Computed values

PBE+D3(BJ) gives trigonal TiZrHfSe6 (P312, no. 149) a ΔHf of -1.25 eV per atom. PET-OMAD-S (machine-learned potential) gives rhombohedral HgMgTe2 (R3m, no. 160) a ΔHf of -0.47 eV per atom. DFT-PBE predicts that ZnSnO3 (C2/m) has a ΔHf of -1.49 eV per atom. DFT-PBEsol predicts that monoclinic WP2 has a ΔHf of -0.47 eV per atom.